DFT results

| Compound | System | Theory | Remark | Internuclear distance of the carbon-hydrogen bond [Å] | C-C bond distance [Å] | Vertical distance above the highest heavy atom of the adsorbate-free surface [Å] |
|---|---|---|---|---|---|---|
| Ru(0001), with a full layer of H in fcc hollows | C atom (in C6H16N, which has no bond to the surface; bonded to 3 H and C; one of 3 alike) of reacted NEt3 (turned into C6H16N (with H from the slab, with no bond to the surface)), coverage 0.99 per nm² | r2SCAN+rVV10 | other products may be lower | 1.09 | 1.51 | 3.9 |